AgTeSe2 (space group I4mm) by r2SCAN => Vzz at the Ag nucleus 3.95 ×10²¹ V/m², (Vxx − Vyy)/Vzz at the Ag site 0.00, Vzz at the Te nucleus 0.57 ×10²¹ V/m², (Vxx − Vyy)/Vzz at the Te site 0.00
Ti2Mn4Ga3 (space group C2/m) by r2SCAN => Ti 3d electron count per atom (filled states) 3.0, mean energy of the filled titanium 3d states measured from the Fermi level -1.62 eV, Mn 3d electron count per atom (filled states) 5.6, mean energy of the filled manganese 3d states measured from the Fermi level -2.94 eV, Ga 4s electron count per atom (filled states) 1.3, mean energy of the filled gallium 4s states measured from the Fermi level -6.98 eV
NaCeCl4 (space group P-1) by r2SCAN+U => volume 27 Å³/atom
UCoGe (space group P63/mmc) by r2SCAN => N_6d(EF) of U in states/(eV·U atom) 0.12, N_5f(EF) of U in states/(eV·U atom) 0.96, N_3d(EF) of Co in states/(eV·Co atom) 0.22, N_4s(EF) of Ge in states/(eV·Ge atom) 0.002, N_4p(EF) of Ge in states/(eV·Ge atom) 0.065
YRhGa5 (space group P4/mmm) by r2SCAN => N_4d(EF) of Y in states/(eV·Y atom) 0.30, N_4d(EF) of Rh in states/(eV·Rh atom) 0.27, N_4s(EF) of Ga in states/(eV·Ga atom) 0.041, N_4p(EF) of Ga in states/(eV·Ga atom) 0.19
K2PbCoO4 (space group I-4) by HSE06 => largest sphere-integrated Co moment magnitude 2.50 Bohr magnetons
MgRuB (space group Cmcm) by r2SCAN => average Bader charge of Mg 1.61 e, average Bader charge of Ru -0.93 e, average Bader charge of B -0.68 e
La2Ag4Zn3Ga (space group P-4m2) by r2SCAN => N_5d(EF) of La in states/(eV·La atom) 1.49, N_4f(EF) of La in states/(eV·La atom) 0.12, N_4d(EF) of Ag in states/(eV·Ag atom) 0.054, N_3d(EF) of Zn in states/(eV·Zn atom) 0.010, N_4s(EF) of Ga in states/(eV·Ga atom) 0.034, N_4p(EF) of Ga in states/(eV·Ga atom) 0.78
Sr4O3F2 (space group C2/m) by r2SCAN => Vzz at the F nucleus 0.41 ×10²¹ V/m², (Vxx − Vyy)/Vzz at the F site 0.67
MgIrB (space group P6222) by r2SCAN => volume 13 Å³/atom
Y4Mg3Co (space group P4/mmm) by r2SCAN => reflectivity (450 nm) 53 %, reflectivity (550 nm) 48 %, reflectivity (633 nm) 50 %, reflectivity (650 nm) 50 %
BaTiSi2O7 (space group C2) by r2SCAN => r2SCAN-calculated gap in the absence of spin-orbit effects 2.99 eV
C12H12Br2CdN4O6 (space group Fdd2) by r2SCAN+rVV10 => incompressibility 15 GPa
Zr5Mn4Ni (space group P4/mmm) by r2SCAN => dNN(Zr–Ni) 2.77 Å, dNN(Zr–Mn) 2.92 Å
Sr2TaN3 (space group C2/c) by GW (G0W0@r2SCAN) => theoretical minimum direct energy gap 3.85 eV, Z factor at the valence band edge 0.76, QP renormalization factor Z_CBM 0.80, theoretical band gap including spin-orbit coupling 3.79 eV, theoretical smallest direct gap including spin–orbit coupling (SOC) 3.83 eV
FeIr2 (space group Cm) by r2SCAN => 44 component of the elastic stiffness tensor in Voigt notation 154 GPa, 55 component of the elastic stiffness tensor in Voigt notation 150 GPa, 66 component of the elastic stiffness tensor in Voigt notation 123 GPa, 15 component of the elastic stiffness tensor in Voigt notation -32.4 GPa, 25 component of the elastic stiffness tensor in Voigt notation 9.3 GPa, 35 component of the elastic stiffness tensor in Voigt notation 32.7 GPa